Calculated properties

Hg4B6O13 (I-43m) / r2SCAN / effective mass of electrons 0.55 m0
CsTaS3 (P63mc) / r2SCAN+rVV10 / effective mass of electrons 1.65 m0
cubic sodium selenoantimonate / r2SCAN+rVV10 / effective mass of electrons 0.59 m0
thallium selenite (C2) / r2SCAN+rVV10 / effective mass of electrons 1.92 m0
SnGeI4 (P2/m) / r2SCAN / effective mass of electrons 0.36 m0
BeCN2 (Pc) / r2SCAN / effective mass of electrons 0.57 m0
Na3La3Sn2Se8 (C2) / r2SCAN / effective mass of electrons 0.35 m0
Rb2Sn2O3 (R-3m) / r2SCAN / effective mass of electrons 0.48 m0
RbAgHfTe3 (P21/m) / r2SCAN+rVV10 / effective mass of electrons 0.61 m0
zinc-blende gallium phosphide (F-43m) / r2SCAN / effective mass of electrons 0.34 m0; vs experimental value: electron mass 0.25 m_e (n-type, cyclotron mass, B along [100], pulsed-field cyclotron resonance)
GaSeBr (Pnma) / r2SCAN / effective mass of electrons 0.31 m0
Sn2GeS4 (Cc) / r2SCAN / effective mass of electrons 1.68 m0
K3CuO (Pm-3m) / r2SCAN / effective mass of electrons 0.41 m0
inverse spinel magnesium gallate (Imma) / r2SCAN / effective mass of electrons 0.29 m0
RbScO2 (R-3m) / r2SCAN / effective mass of electrons 0.64 m0
lithium zinc thiophosphate (I-4) / r2SCAN+rVV10 / effective mass of electrons 1.20 m0
KCuZnHfSe4 (Ama2) / r2SCAN+rVV10 / effective mass of electrons 0.75 m0
vacancy-ordered double perovskite rubidium hafnium chloride (Fm-3m), carriers: electrons / HSE06 with spin-orbit coupling where it matters / effective mass of electrons 2.09 m0
SrBi2O4 (C2/m) / r2SCAN+rVV10 / effective mass of electrons 0.49 m0
SrTiN2 (P4/nmm) / r2SCAN / effective mass of electrons 0.33 m0
AgGaSeS (Pmm2) / r2SCAN / effective mass of electrons 0.13 m0
CuScTe2 (P3m1) / r2SCAN / effective mass of electrons 0.60 m0
calcium metagermanate (R-3c) / r2SCAN / effective mass of electrons 0.46 m0
zinc indium sulfide (P3m1) / r2SCAN+rVV10 / effective mass of electrons 0.18 m0